TlMgCl3 (Pnma)
functional: r²SCAN, of the electrons alone, at long wavelengths
birefringence δ: 0.007
real part of the refractive index: 1.886